Relaxed structures from a DFT study of an N vacancy near the interface of pseudomorphic Al0.5Ga0.5N on GaN(0001)

They can include metastable forms and reference structures, such as a clean host or a free molecule. Learned potentials proposed many of the starting structures, and made any amorphous part.

A periodic cell (Al80Ga240N319, charge -1), relaxed in HSE06:
639
Lattice="12.7344 11.0283 0 -12.7344 11.0283 0 0 0 25.6158" pbc="T T T"
N 1.458 4.667 0.56
N -0.001 1.844 0.722
N -4.798 4.597 0.678
N -1.639 4.607 0.705
N 3.179 7.348 0.721
N 6.338 7.328 0.701
N -6.38 7.36 0.682
N -3.2 7.362 0.719
N -0.038 7.382 0.659
N -11.138 10.145 0.746
N -7.969 10.126 0.685
N -4.78 10.117 0.727
N -1.606 10.122 0.678
N 1.59 10.111 0.725
N 4.768 10.103 0.685
N 7.949 10.099 0.733
N 11.136 10.111 0.686
N -9.56 12.935 0.719
N -6.366 12.87 0.729
N -3.189 12.874 0.684
N 0.001 12.872 0.728
N 3.18 12.866 0.683
N 6.364 12.865 0.728
N 9.54 12.862 0.682
N -4.795 15.622 0.687
N -1.594 15.632 0.731
N 1.586 15.629 0.685
N 4.768 15.629 0.728
N -3.19 18.38 0.734
N -0.003 18.395 0.69
N 3.18 18.395 0.732
N 4.71 4.564 0.77
Ga -3.211 3.674 1.333
Ga -0.039 3.695 1.314
Ga -4.792 6.434 1.333
Ga -1.604 6.443 1.335
Ga 1.549 6.456 1.299
Ga -6.381 9.2 1.339
Ga -3.186 9.199 1.347
Ga -0.019 9.2 1.333
Ga 6.35 9.166 1.344
Ga 1.596 11.948 1.349
Ga 4.767 11.937 1.337
Ga -1.602 11.953 1.337
Ga 11.141 11.951 1.338
Ga -3.199 14.709 1.342
Ga 3.173 14.703 1.337
Ga 6.361 14.706 1.349
Ga -4.793 17.453 1.346
Ga 1.585 17.468 1.34
Ga 0.003 20.238 1.346
Ga 4.749 6.391 1.392
Ga -9.547 9.211 1.358
Ga 3.183 9.181 1.35
Ga 9.554 9.193 1.354
Ga 7.959 11.942 1.351
Ga -11.115 12 1.39
Ga -7.977 11.974 1.351
Ga -4.775 11.957 1.355
Ga -6.392 14.706 1.367
Ga 0.002 14.712 1.351
Ga -1.588 17.473 1.355
Ga 4.773 17.471 1.352
Ga 2.986 3.78 1.452
N -3.202 3.668 3.292
N -0.053 3.679 3.266
N 4.746 6.289 3.346
N -4.78 6.423 3.294
N -1.603 6.436 3.29
N 1.562 6.471 3.257
N 6.356 9.143 3.305
N -9.541 9.197 3.312
N -6.354 9.172 3.299
N -3.175 9.186 3.303
N -0.007 9.196 3.292
N 3.194 9.164 3.305
N 9.562 9.191 3.309
N -7.894 11.9 3.295
N -4.736 11.932 3.308
N -1.58 11.947 3.297
N 1.603 11.938 3.305
N 4.778 11.931 3.298
N 7.963 11.931 3.306
N 11.164 11.95 3.297
N -11.031 12.052 3.345
N -6.285 14.676 3.305
N -3.154 14.706 3.301
N 0.015 14.705 3.306
N 3.184 14.698 3.298
N 6.363 14.697 3.305
N -4.771 17.455 3.306
N -1.577 17.476 3.311
N 1.594 17.464 3.3
N 4.775 17.46 3.308
N 0.03 20.253 3.306
Ga 1.67 4.545 3.658
Ga 0.041 1.859 3.92
Ga -4.779 4.588 3.934
Ga -1.603 4.597 3.92
Ga -6.362 7.344 3.936
Ga -3.187 7.348 3.926
Ga -0.009 7.35 3.923
Ga 3.184 7.3 3.921
Ga 6.333 7.281 3.941
Ga -7.941 10.099 3.942
Ga -4.766 10.1 3.933
Ga -1.588 10.111 3.934
Ga 1.599 10.09 3.926
Ga 4.777 10.088 3.935
Ga 7.951 10.085 3.931
Ga 11.156 10.118 3.937
Ga -11.1 10.179 3.938
Ga -6.33 12.847 3.936
Ga -3.164 12.869 3.938
Ga 0.011 12.862 3.931
Ga 3.191 12.858 3.934
Ga 6.37 12.855 3.931
Ga 9.563 12.859 3.928
Ga -4.749 15.619 3.943
Ga -1.574 15.63 3.934
Ga 1.6 15.627 3.937
Ga 4.774 15.62 3.933
Ga -3.183 18.38 3.936
Ga 0.016 18.406 3.936
Ga 3.184 18.389 3.936
Ga 4.739 4.319 4.018
Ga -9.33 13.043 4.015
N 1.646 4.562 5.76
N 0.012 1.831 5.884
N -4.768 4.588 5.893
N -1.581 4.59 5.881
N -6.359 7.342 5.896
N -3.178 7.345 5.888
N 0.008 7.339 5.883
N 3.195 7.342 5.885
N 6.376 7.345 5.899
N -11.132 10.107 5.897
N -7.942 10.097 5.904
N -4.764 10.1 5.896
N -1.582 10.102 5.894
N 1.599 10.101 5.888
N 4.78 10.101 5.894
N 7.963 10.103 5.891
N 11.15 10.108 5.896
N -6.344 12.854 5.906
N -3.166 12.862 5.899
N 0.011 12.862 5.893
N 3.191 12.861 5.894
N 6.372 12.86 5.891
N 9.558 12.861 5.888
N -4.752 15.617 5.906
N -1.576 15.623 5.896
N 1.602 15.622 5.896
N 4.781 15.619 5.893
N -3.176 18.378 5.897
N 0.009 18.382 5.896
N 3.19 18.378 5.896
N 4.818 4.595 5.981
N -9.529 12.833 5.979
Ga -3.169 3.67 6.517
Ga 0.046 3.682 6.462
Ga 3.205 3.665 6.522
Ga -4.767 6.425 6.524
Ga -1.583 6.424 6.514
Ga 1.609 6.387 6.463
Ga 4.787 6.426 6.533
Ga -9.541 9.191 6.529
Ga -6.355 9.18 6.529
Ga -3.174 9.181 6.524
Ga 0.011 9.175 6.518
Ga 3.187 9.173 6.517
Ga 6.374 9.18 6.521
Ga 9.558 9.188 6.524
Ga -11.131 11.943 6.531
Ga -4.758 11.938 6.531
Ga -1.578 11.94 6.526
Ga 1.6 11.937 6.522
Ga 4.782 11.938 6.523
Ga 7.967 11.941 6.519
Ga 11.157 11.951 6.517
Ga -3.165 14.701 6.531
Ga 0.011 14.7 6.526
Ga 3.191 14.699 6.525
Ga 6.374 14.698 6.524
Ga -4.768 17.455 6.53
Ga -1.583 17.462 6.525
Ga 1.599 17.462 6.526
Ga 4.781 17.457 6.526
Ga 0.011 20.222 6.522
Ga -7.933 11.932 6.552
Ga -6.338 14.691 6.553
N 0.017 3.677 8.449
N 1.599 6.416 8.447
N -3.175 3.671 8.478
N 3.189 3.674 8.493
N -4.768 6.427 8.483
N -1.586 6.428 8.477
N 4.783 6.436 8.501
N -9.544 9.186 8.493
N -6.357 9.182 8.49
N -3.175 9.182 8.487
N 0.008 9.182 8.478
N 3.188 9.183 8.482
N 6.375 9.187 8.483
N 9.558 9.188 8.487
N -11.141 11.939 8.499
N -7.938 11.936 8.51
N -4.76 11.938 8.495
N -1.58 11.941 8.486
N 1.599 11.941 8.484
N 4.781 11.941 8.483
N 7.965 11.943 8.483
N 11.149 11.946 8.479
N -6.346 14.693 8.514
N -3.17 14.699 8.491
N 0.009 14.7 8.488
N 3.19 14.7 8.485
N 6.373 14.699 8.486
N -4.767 17.458 8.491
N -1.584 17.458 8.489
N 1.598 17.458 8.486
N 4.781 17.456 8.488
N 0.007 20.215 8.484
Ga 0.007 1.843 9.105
Ga -4.765 4.589 9.111
Ga -1.576 4.586 9.097
Ga 1.601 4.59 9.107
Ga 4.783 4.59 9.111
Ga -6.358 7.346 9.117
Ga -3.176 7.344 9.114
Ga 0.015 7.339 9.095
Ga 3.181 7.341 9.105
Ga 6.375 7.35 9.119
Ga -11.138 10.106 9.122
Ga -7.948 10.101 9.125
Ga -4.766 10.101 9.121
Ga -1.581 10.101 9.113
Ga 1.597 10.101 9.113
Ga 4.781 10.101 9.111
Ga 7.963 10.105 9.115
Ga 11.152 10.11 9.112
Ga -9.542 12.862 9.109
Ga -6.352 12.856 9.135
Ga -3.171 12.861 9.12
Ga 0.008 12.861 9.118
Ga 3.191 12.861 9.114
Ga 6.372 12.86 9.115
Ga 9.559 12.863 9.109
Ga -4.76 15.621 9.126
Ga -1.583 15.62 9.121
Ga 1.6 15.621 9.117
Ga 4.781 15.618 9.118
Ga -3.178 18.378 9.119
Ga 0.007 18.38 9.116
Ga 3.188 18.377 9.12
N 0 1.837 11.073
N -4.769 4.592 11.071
N -1.588 4.589 11.066
N 1.596 4.594 11.07
N 4.779 4.59 11.081
N -6.361 7.348 11.076
N -3.181 7.346 11.077
N 0.008 7.348 11.06
N 3.181 7.346 11.073
N 6.375 7.352 11.079
N -11.141 10.103 11.085
N -7.952 10.103 11.083
N -4.772 10.103 11.084
N -1.584 10.106 11.072
N 1.593 10.105 11.076
N 4.781 10.107 11.072
N 7.96 10.106 11.079
N 11.149 10.109 11.073
N -9.543 12.863 11.075
N -6.361 12.859 11.095
N -3.174 12.864 11.079
N 0.003 12.862 11.08
N 3.19 12.864 11.073
N 6.368 12.861 11.078
N 9.556 12.864 11.07
N -4.764 15.623 11.084
N -1.588 15.62 11.083
N 1.599 15.622 11.076
N 4.777 15.618 11.08
N -3.18 18.378 11.082
N 0.006 18.379 11.076
N 3.185 18.375 11.082
Ga -3.179 3.672 11.708
Ga 0.006 3.675 11.699
Ga 3.186 3.672 11.709
Ga -4.773 6.427 11.713
Ga -1.583 6.429 11.694
Ga 1.592 6.428 11.71
Ga 4.779 6.431 11.699
Ga -9.546 9.187 11.708
Ga -6.364 9.184 11.719
Ga -3.176 9.186 11.704
Ga 0.003 9.182 11.708
Ga 3.188 9.186 11.699
Ga 6.368 9.187 11.715
Ga 9.557 9.19 11.704
Ga -11.138 11.948 11.699
Ga -7.958 11.942 11.717
Ga -4.766 11.943 11.711
Ga -1.588 11.941 11.716
Ga 1.598 11.944 11.703
Ga 4.776 11.942 11.713
Ga 7.965 11.946 11.702
Ga 11.145 11.945 11.71
Ga -6.36 14.704 11.706
Ga -3.179 14.7 11.72
Ga 0.007 14.703 11.707
Ga 3.185 14.7 11.716
Ga 6.373 14.702 11.703
Ga -4.772 17.459 11.719
Ga -1.586 17.461 11.707
Ga 1.593 17.458 11.717
Ga 4.781 17.459 11.706
Ga 0.001 20.215 11.716
N -3.212 3.657 13.679
N 0.031 3.693 13.656
N 3.154 3.658 13.681
N -4.805 6.414 13.683
N -1.559 6.449 13.652
N 1.562 6.415 13.68
N 4.807 6.451 13.657
N -9.519 9.206 13.664
N -6.395 9.171 13.688
N -3.151 9.206 13.66
N -0.029 9.171 13.679
N 3.216 9.207 13.657
N 6.338 9.173 13.684
N 9.583 9.207 13.66
N -7.988 11.928 13.687
N -1.619 11.928 13.685
N 4.746 11.929 13.683
N 11.113 11.929 13.681
N -11.112 11.964 13.658
N -4.741 11.963 13.666
N 1.624 11.964 13.659
N 7.991 11.964 13.658
N -6.334 14.722 13.663
N -3.211 14.686 13.689
N 0.033 14.721 13.663
N 3.155 14.686 13.685
N 6.399 14.72 13.659
N -4.803 17.444 13.688
N 1.563 17.443 13.687
N -1.56 17.478 13.663
N 4.807 17.478 13.662
N -0.03 20.2 13.686
Ga 0.003 1.839 14.274
Al -4.775 4.593 14.261
Ga -1.588 4.595 14.272
Al 1.592 4.593 14.26
Ga 4.778 4.596 14.274
Al 0 7.35 14.259
Al -6.367 7.35 14.265
Ga -3.179 7.351 14.273
Ga 3.187 7.352 14.274
Al 6.367 7.351 14.263
Ga -11.14 10.111 14.277
Al -7.959 10.108 14.266
Ga -4.771 10.109 14.28
Al -1.591 10.107 14.262
Ga 1.596 10.109 14.274
Al 4.775 10.107 14.263
Ga 7.962 10.11 14.277
Al 11.142 10.108 14.264
Al -9.551 12.865 14.261
Ga -6.364 12.867 14.278
Al -3.182 12.865 14.268
Ga 0.004 12.867 14.278
Al 3.184 12.864 14.264
Ga 6.371 12.866 14.276
Al 9.551 12.865 14.261
Al -4.775 15.622 14.267
Ga -1.588 15.624 14.281
Al 1.592 15.622 14.267
Ga 4.779 15.623 14.278
Ga -3.18 18.382 14.28
Al 0 18.379 14.267
Ga 3.187 18.381 14.28
N 0.026 1.855 16.233
N -4.81 4.577 16.158
N -1.566 4.612 16.231
N 1.557 4.577 16.157
N 4.803 4.612 16.234
N -6.402 7.334 16.162
N -0.035 7.335 16.156
N 6.334 7.334 16.16
N -3.158 7.37 16.232
N 3.211 7.37 16.233
N -11.116 10.126 16.236
N -7.993 10.091 16.163
N -4.749 10.127 16.238
N -1.626 10.092 16.159
N 1.619 10.127 16.233
N 4.742 10.091 16.16
N 7.986 10.126 16.236
N 11.108 10.09 16.161
N -9.585 12.848 16.159
N -3.217 12.849 16.164
N 3.15 12.848 16.161
N 9.516 12.847 16.158
N -6.34 12.884 16.237
N 0.028 12.884 16.237
N 6.394 12.883 16.235
N -4.809 15.606 16.163
N -1.564 15.641 16.24
N 1.558 15.606 16.163
N 4.802 15.641 16.237
N -3.156 18.398 16.239
N -0.034 18.362 16.164
N 3.211 18.398 16.239
Ga -3.196 3.67 16.8
Al 0.003 3.68 16.795
Ga 3.173 3.672 16.801
Ga -4.787 6.428 16.803
Al -1.59 6.437 16.794
Ga 1.581 6.429 16.799
Al 4.779 6.437 16.797
Al -9.548 9.195 16.802
Ga -6.379 9.186 16.807
Al -3.181 9.194 16.799
Ga -0.011 9.187 16.8
Al 3.187 9.194 16.797
Ga 6.356 9.185 16.805
Al 9.554 9.194 16.802
Ga -7.97 11.944 16.805
Ga -1.602 11.943 16.805
Ga 4.765 11.942 16.805
Ga 11.131 11.942 16.803
Al -11.139 11.951 16.797
Al -4.773 11.952 16.802
Al 1.596 11.951 16.8
Al 7.962 11.95 16.8
Al -6.364 14.708 16.801
Ga -3.195 14.701 16.808
Al 0.004 14.709 16.803
Ga 3.173 14.7 16.806
Al 6.37 14.708 16.8
Ga -4.786 17.457 16.807
Al -1.588 17.466 16.804
Ga 1.581 17.457 16.808
Al 4.778 17.465 16.802
Ga -0.011 20.215 16.807
N 0.028 3.697 18.689
N -1.565 6.457 18.686
N 4.807 6.455 18.69
N -9.521 9.213 18.697
N -3.155 9.214 18.692
N 3.215 9.214 18.691
N 9.581 9.211 18.697
N -11.112 11.968 18.691
N -4.747 11.971 18.697
N 1.622 11.97 18.694
N 7.988 11.967 18.694
N -6.337 14.726 18.695
N 0.03 14.727 18.698
N 6.395 14.725 18.694
N -1.561 17.484 18.699
N 4.804 17.484 18.697
N -3.223 3.658 18.759
N 3.147 3.661 18.759
N -4.813 6.417 18.761
N 1.555 6.42 18.758
N -6.404 9.176 18.766
N -0.037 9.178 18.758
N 6.332 9.173 18.764
N -7.995 11.932 18.764
N -1.628 11.934 18.764
N 4.74 11.931 18.764
N 11.105 11.929 18.761
N -3.22 14.69 18.768
N 3.147 14.688 18.766
N -4.811 17.445 18.767
N 1.556 17.446 18.767
N -0.035 20.203 18.766
Ga 0.004 1.842 19.328
Al -4.788 4.594 19.331
Ga -1.592 4.603 19.324
Al 1.58 4.595 19.326
Ga 4.779 4.603 19.333
Al 6.356 7.35 19.336
Al -6.379 7.353 19.334
Ga -3.182 7.361 19.33
Al -0.013 7.354 19.323
Ga 3.191 7.36 19.328
Ga -11.138 10.119 19.338
Al -7.97 10.111 19.338
Ga -4.773 10.118 19.335
Al -1.603 10.11 19.331
Ga 1.597 10.117 19.332
Al 4.766 10.107 19.334
Ga 7.962 10.114 19.337
Al 11.132 10.107 19.336
Al -9.562 12.866 19.331
Ga -6.365 12.875 19.34
Al -3.195 12.867 19.336
Ga 0.004 12.874 19.336
Al 3.174 12.865 19.335
Ga 6.371 12.872 19.335
Al 9.54 12.864 19.332
Al -4.788 15.622 19.339
Ga -1.588 15.631 19.339
Al 1.582 15.623 19.337
Ga 4.779 15.631 19.336
Ga -3.18 18.387 19.34
Al -0.01 18.381 19.338
Ga 3.187 18.39 19.338
N -4.821 4.579 21.222
N 1.544 4.581 21.215
N -6.411 7.338 21.226
N -0.049 7.342 21.211
N 6.324 7.332 21.229
N -8.002 10.098 21.23
N -1.636 10.097 21.222
N 4.736 10.091 21.226
N 11.101 10.09 21.228
N 3.144 12.849 21.227
N 9.508 12.846 21.223
N -9.594 12.851 21.22
N -3.226 12.852 21.227
N -4.821 15.606 21.232
N 1.551 15.608 21.229
N -0.041 18.366 21.231
N 0.023 1.853 21.285
N -1.578 4.619 21.28
N 4.797 4.616 21.29
N -3.165 7.377 21.289
N 3.213 7.375 21.285
N -11.118 10.134 21.298
N -4.754 10.134 21.295
N 1.617 10.131 21.291
N 7.982 10.127 21.298
N -6.347 12.891 21.3
N 0.025 12.889 21.296
N 6.392 12.886 21.296
N -1.568 15.646 21.299
N 4.798 15.646 21.296
N -3.161 18.4 21.3
N 3.207 18.405 21.299
Al -0.013 3.679 21.843
Ga 1.572 6.443 21.841
Ga -3.205 3.672 21.86
Ga 3.164 3.676 21.859
Ga -4.795 6.432 21.863
Al -1.598 6.442 21.854
Al 4.772 6.434 21.872
Al -9.553 9.202 21.873
Ga -6.386 9.192 21.868
Al -3.187 9.2 21.864
Ga -0.019 9.192 21.859
Al 3.184 9.196 21.865
Ga 6.35 9.182 21.872
Al 9.55 9.195 21.872
Ga -1.61 11.948 21.866
Ga 4.76 11.942 21.867
Ga 11.126 11.944 21.866
Al -11.141 11.959 21.872
Ga -7.982 11.952 21.877
Al -4.78 11.958 21.87
Al 1.591 11.953 21.867
Al 7.958 11.95 21.868
Al -6.377 14.714 21.878
Ga -3.203 14.704 21.87
Al -0.001 14.712 21.87
Ga 3.167 14.702 21.867
Al 6.364 14.71 21.866
Ga -4.795 17.458 21.873
Al -1.592 17.47 21.872
Ga 1.576 17.461 21.87
Al 4.773 17.47 21.869
Ga -0.013 20.22 21.873
N -0.001 3.692 23.723
N -1.572 6.461 23.745
N -3.237 3.656 23.814
N 3.122 3.672 23.806
N -4.822 6.419 23.82
N 1.542 6.445 23.784
N 4.797 6.444 23.767
N -9.525 9.222 23.767
N -6.412 9.181 23.824
N -3.158 9.219 23.757
N -0.046 9.185 23.813
N 3.213 9.214 23.758
N 6.324 9.164 23.83
N 9.58 9.212 23.766
N -8.012 11.946 23.835
N -1.634 11.938 23.822
N 4.735 11.928 23.824
N 11.1 11.929 23.822
N -11.109 11.984 23.766
N -4.749 11.976 23.762
N 1.621 11.972 23.761
N 7.985 11.964 23.763
N -6.356 14.734 23.773
N -3.229 14.693 23.827
N 0.028 14.731 23.764
N 3.142 14.688 23.825
N 6.39 14.726 23.76
N -4.82 17.446 23.83
N 1.552 17.449 23.828
N -1.561 17.489 23.767
N 4.801 17.488 23.762
N -0.035 20.21 23.831
Al 1.544 4.617 24.333
Ga -0.001 1.849 24.39
Al -4.792 4.597 24.397
Ga -1.605 4.604 24.376
Ga 4.74 4.59 24.429
Al 6.344 7.34 24.416
Al -6.381 7.359 24.401
Ga -3.19 7.362 24.386
Al -0.02 7.362 24.383
Ga 3.18 7.354 24.389
Ga -11.14 10.135 24.409
Al -7.974 10.124 24.407
Ga -4.779 10.121 24.393
Al -1.606 10.117 24.397
Ga 1.591 10.114 24.39
Al 4.764 10.105 24.403
Ga 7.955 10.108 24.398
Al 11.133 10.112 24.405
Al -9.569 12.901 24.432
Ga -6.373 12.878 24.402
Al -3.196 12.872 24.403
Ga 0 12.874 24.393
Al 3.175 12.866 24.401
Ga 6.366 12.87 24.393
Al 9.539 12.865 24.399
Al -4.797 15.624 24.409
Ga -1.595 15.633 24.396
Al 1.582 15.627 24.403
Ga 4.772 15.632 24.393
Ga -3.188 18.385 24.399
Al -0.008 18.389 24.407
Ga 3.182 18.395 24.397
